First-principles data

DFT (r2SCAN) predicts that an H atom (of a hydroxyl; nearest O at 0.963 and 2.87 Å; its O has Zn at 1.96 Å (which has 4 O), In at 2.22 Å (5 O)) at interstitial H (charge -1; as a hydroxyl; nearest metals Zn at 2.4 Å, In at 2.7 Å, Ga at 3.0 Å, Zn at 3.4 Å and Zn at 4.0 Å) in InGaZnO4 in a low-density amorphous state at 4.75 g/cm³ (remark: such values missed their lab check, which had only other elements; a learned potential made the glass; metals trap two of the electrons, and in HSE06 such forms are almost never as stable as charge +1; includes a lasting rearrangement of the glass) has a ²H quadrupolar coupling constant (C_Q) of 0.317 MHz and an asymmetry parameter η of the electric field gradient tensor of 0.02.
LAK on r²SCAN geometries gives an H atom (of a hydroxyl; nearest O at 0.989 and 1.80 Å; its O has In at 2.16 Å (which has 6 O), In at 2.20 Å (5 O), Ga at 2.26 Å (6 O)) at interstitial H (charge +1; as a hydroxyl; nearest metals Ga at 2.3 Å, In at 2.5 Å, In at 2.5 Å, Ga at 2.7 Å and Ga at 2.9 Å) in amorphous In-Ga-O with In:Ga = 1:2 (remark: such values missed their lab check, which had only other elements; a learned potential made the glass) a ²H quadrupolar coupling constant (C_Q) of 0.216 MHz and an asymmetry parameter η of the electric field gradient tensor of 0.08.
HSE06 on r²SCAN geometries predicts that an H atom (neighbours Zn at 1.67 Å (which has 3 O), Zn at 1.74 Å (3 O); nearest O at 2.90 and 2.92 Å) at an O vacancy holding one H (charge -1; as H on metal; the missing O was bonded to 1 Ga and 2 Zn; nearest metals Zn at 1.8 Å, Zn at 2.1 Å, Zn at 2.7 Å, Zn at 2.7 Å and Ga at 2.9 Å) in amorphous Ga-Zn oxide (Ga:Zn = 1:5) (remark: such values missed their lab check, which had only other elements; a learned potential made the glass; metals trap two of the electrons, and in HSE06 such forms are almost never as stable as charge +1) has a ²H quadrupolar coupling constant (C_Q) of 0.052 MHz and an asymmetry parameter η of the electric field gradient tensor of 0.57.
HSE06 on r²SCAN geometries predicts that an H atom (of a hydroxyl; nearest O at 0.977 and 2.10 Å; its O has In at 2.17 Å (which has 5 O), In at 2.32 Å (6 O), In at 2.43 Å (5 O)) at an O vacancy holding two H (charge +2; as one H on metal and a hydroxyl; the missing O was bonded to 3 In; nearest metals In at 2.1 Å, In at 2.5 Å, Zn at 2.8 Å, In at 2.9 Å and Zn at 3.4 Å) in amorphous mixed oxide of indium, gallium and zinc in the atomic proportions 4:2:3 (remark: such values missed their lab check, which had only other elements; a learned potential made the glass) has a ²H quadrupolar coupling constant (C_Q) of 0.264 MHz and an asymmetry parameter η of the electric field gradient tensor of 0.03.
DFT (r2SCAN) gives an H atom (of a hydroxyl; nearest O at 0.972 and 2.22 Å; its O has In at 2.24 Å (which has 5 O), In at 2.33 Å (6 O), In at 2.37 Å (6 O), Zn at 2.49 Å (5 O)) at interstitial H (charge +1; as a hydroxyl; nearest metals Zn at 2.5 Å, In at 2.7 Å, Zn at 2.7 Å, In at 2.8 Å and Zn at 2.8 Å) in amorphous mixed oxide of indium, gallium and zinc in the atomic proportions 3:1:1 (remark: such values missed their lab check, which had only other elements; a learned potential made the glass) a ²H quadrupolar coupling constant (C_Q) of 0.277 MHz and an asymmetry parameter η of the electric field gradient tensor of 0.03.
LAK on r²SCAN geometries gives an H atom (neighbours Zn at 1.54 Å (which has 3 O), Ga at 2.05 Å (5 O); nearest O at 2.33 and 2.46 Å) at interstitial H (charge -1; as H on metal; nearest metals Zn at 1.5 Å, Ga at 2.1 Å, In at 2.6 Å, In at 3.2 Å and Ga at 3.5 Å) in amorphous In-Ga-Zn oxide (In:Ga:Zn = 2:1:1) (remark: such values missed their lab check, which had only other elements; a learned potential made the glass; usually not the lowest form at this charge) a ²H quadrupolar coupling constant (C_Q) of 0.078 MHz and an asymmetry parameter η of the electric field gradient tensor of 0.27.
LAK on r²SCAN geometries gives an H atom (neighbours In at 1.90 Å (which has 4 O), In at 2.05 Å (5 O); nearest O at 2.66 and 2.71 Å) at an O vacancy holding one H (charge -1; as H on metal; the missing O was bonded to 4 In; nearest metals In at 2.1 Å, In at 2.3 Å, In at 2.3 Å, In at 2.6 Å and Ga at 3.1 Å) in amorphous In-Ga-O with In:Ga = 1:1 (remark: such values missed their lab check, which had only other elements; a learned potential made the glass; it may ionize in a larger cell; metals trap two of the electrons, and in HSE06 such forms are almost never as stable as charge +1) a ²H quadrupolar coupling constant (C_Q) of 0.051 MHz and an asymmetry parameter η of the electric field gradient tensor of 0.33.
HSE06 on r²SCAN geometries gives an H atom (neighbours Ga at 1.57 Å (which has 3 O), Zn at 1.72 Å (3 O); nearest O at 2.48 and 2.59 Å) at an O vacancy holding one H (charge -1; as H on metal; the missing O was bonded to 1 In, 1 Ga and 1 Zn; nearest metals In at 1.7 Å, In at 2.0 Å, In at 2.3 Å, Zn at 2.3 Å and Zn at 3.7 Å) in amorphous In-Ga-Zn oxide (In:Ga:Zn = 5:1:6) (remark: such values missed their lab check, which had only other elements; a learned potential made the glass; the structure isn't a minimum in HSE06; metals trap two of the electrons, and in HSE06 such forms are almost never as stable as charge +1) a ²H quadrupolar coupling constant (C_Q) of 0.097 MHz and an asymmetry parameter η of the electric field gradient tensor of 0.15.
HSE06 on r²SCAN geometries gives an H atom (of a hydroxyl; nearest O at 1.007 and 1.61 Å; its O has Ga at 1.85 Å (which has 4 O), In at 2.16 Å (4 O)) at an O vacancy holding two H (charge +2; as one H on metal and a hydroxyl; the missing O was bonded to 2 In, 1 Ga and 1 Zn; nearest metals In at 1.6 Å, Ga at 2.4 Å, In at 2.5 Å, Zn at 2.8 Å and In at 3.7 Å) in amorphous In-Ga-Zn oxide (In:Ga:Zn = 4:1:1) (remark: such values missed their lab check, which had only other elements; a learned potential made the glass) a ²H quadrupolar coupling constant (C_Q) of 0.179 MHz and an asymmetry parameter η of the electric field gradient tensor of 0.14.
LAK on r²SCAN geometries gives an H atom (of a hydroxyl; nearest O at 0.974 and 2.40 Å; its O has In at 2.24 Å (which has 5 O), In at 2.29 Å (6 O), In at 2.34 Å (6 O)) at interstitial H (charge +1; as a hydroxyl; nearest metals In at 2.6 Å, In at 2.7 Å, In at 2.8 Å, Ga at 3.0 Å and In at 3.2 Å) in amorphous mixed oxide of indium, gallium and zinc in the atomic proportions 10:1:1 (remark: such values missed their lab check, which had only other elements; a learned potential made the glass) a ²H quadrupolar coupling constant (C_Q) of 0.279 MHz and an asymmetry parameter η of the electric field gradient tensor of 0.04.
HSE06 on r²SCAN geometries predicts that an H atom (of a hydroxyl; nearest O at 0.979 and 2.93 Å; its O has In at 2.14 Å (which has 6 O), In at 2.19 Å (6 O)) at interstitial H (charge -1; as a hydroxyl; nearest metals Zn at 2.2 Å, In at 2.4 Å, In at 2.6 Å, In at 2.7 Å and Ga at 3.0 Å) in amorphous mixed oxide of indium, gallium and zinc in the atomic proportions 3:1:2 (remark: such values missed their lab check, which had only other elements; a learned potential made the glass; metals trap two of the electrons, and in HSE06 such forms are almost never as stable as charge +1) has a ²H quadrupolar coupling constant (C_Q) of 0.258 MHz and an asymmetry parameter η of the electric field gradient tensor of 0.08.
HSE06 on r²SCAN geometries gives an H atom (neighbours In at 1.86 Å (which has 4 O), Zn at 1.90 Å (3 O), In at 2.17 Å (5 O); nearest O at 2.74 and 2.80 Å) at an O vacancy holding one H (charge +1; as H on metal; the missing O was bonded to 2 In and 1 Zn; nearest metals Zn at 1.9 Å, In at 1.9 Å, In at 2.1 Å, Zn at 3.4 Å and Zn at 3.5 Å) in amorphous In-Zn-O with In:Zn = 1:1 (remark: such values missed their lab check, which had only other elements; a learned potential made the glass) a ²H quadrupolar coupling constant (C_Q) of 0.050 MHz and an asymmetry parameter η of the electric field gradient tensor of 0.61.